Computed values

r2SCAN run on CdFeGe2O6 [C2/c] finished: average distance from Cd to its 8 nearest neighbors = 2.529 angstrom